DFT results

The reaction WOCl4 → WOCl3* + Cl* at a full inhibitor layer of butanethiol (bound by BuSH → C4H9* + S* + ½ H2; 2.7 per nm²) on bare W(110) surface (1.48 nm² supercell, gas pressure 10 Pa) was studied in transition-state theory on rev-vdW-DF2//r²SCAN+rVV10 (remark: not checked against measurements; an unconfirmed saddle; each molecule is taken to wait as the bound ion; the adsorbed precursor is ionized, so this holds only at about one per cell; the inhibitors move aside, over an unknown barrier; the top may be a constrained point on the way into the layer; with estimated vibrations), where its Arrhenius activation energy of the surface reaction starting from the adsorbed state at 400 °C equals 0.67 eV, its log10 of the first-order rate constant for reaction of the adsorbed species, in s⁻¹, at 400 °C equals 7.2 and its log10 of forward reaction events per site per second at 400 °C, disregarding the reverse reaction equals 3.5.
Within transition-state theory on HSE06-D3(BJ)//r²SCAN+rVV10, the reaction [C4H10O3Si]H* + Ru(EtCp)2 → [C4H10O3Si]Ru(EtCp)* + EtCpH (Ru(EtCp)2 = bis(ethylcyclopentadienyl)ruthenium) at a full inhibitor layer of butyltrihydroxysilane (bound by Si(nBu)(OH)3 + NH2* → SiC4H11O3* + NH3; 3.4 per nm²) on non-crystalline Si3N4 with 4.3 surface NH2 and 4.3 surface NH per square nanometer (1.16 nm² supercell, gas pressure 10 Pa) (remark: not checked against measurements; its edge-sharing tetrahedra may be unusually reactive; one patch of a glass that a learned potential made; the slab has a lower form; with estimated vibrations) is found to have an Arrhenius activation energy of the surface reaction starting from the adsorbed state at 250 °C of 3.30 eV, a log10 of the first-order rate constant for reaction of the adsorbed species, in s⁻¹, at 250 °C of -18.9, a base-10 logarithm of the reverse rate coefficient in s⁻¹ at 250 °C of 7.1, an Arrhenius desorption energy E_des of the gaseous product, T = 250 °C of 0.52 eV, a 250 °C desorption rate constant of the gaseous product, as log10(k/s⁻¹) of 10.8 and a log10 of the reaction probability per impingement at T = 250 °C of -29.3.
Within transition-state theory on r²SCAN+rVV10, the reaction C-H* + RuO4 → C-(RuO4·H)* on amorphous SiO2 with 4.1 Si-CH3 per nm² (1.45 nm² cell, gas at 10 Pa) (remark: this method missed its lab check on sticking probabilities; a lower, reacted state exists; may include the release of crowding strain; one patch of a glass that a learned potential made; the slab may have a lower form) is found to have an Arrhenius activation energy of the surface reaction starting from the adsorbed state at 250 °C of 1.27 eV, a log₁₀ of the Arrhenius prefactor for the surface reaction starting from the adsorbed state, in s⁻¹, at 250 °C of 11.6, a log10 of the first-order rate constant for reaction of the adsorbed species, in s⁻¹, at 250 °C of -0.7, a base-10 logarithm of the reverse rate coefficient in s⁻¹ at 250 °C of -4.4 and a log10 of forward reaction events per site per second at 250 °C, disregarding the reverse reaction of -7.5.
The reaction Mo(MeCp)(CO)2(NO) → Mo(MeCp)(CO)(NO)* + CO (Mo(MeCp)(CO)2(NO) = dicarbonyl(methylcyclopentadienyl)(nitrosyl)molybdenum) on amorphous Al2O3 surface bearing 7.2 OH groups per nm² (1.11 nm² supercell, gas pressure 10 Pa) was studied in transition-state theory on HSE06-D3(BJ)//r²SCAN+rVV10 (remark: r2SCAN+rVV10 missed its lab check on sticking probabilities; one patch of a glass that a learned potential made; the slab has a lower form), where its Arrhenius activation energy of the surface reaction starting from the adsorbed state at 250 °C equals 1.30 eV, its log10 of the first-order rate constant for reaction of the adsorbed species, in s⁻¹, at 250 °C equals -0.6, its base-10 logarithm of the reverse rate coefficient in s⁻¹ at 250 °C equals 5.8 and its log10 of the reaction probability per impingement at T = 250 °C equals -8.7.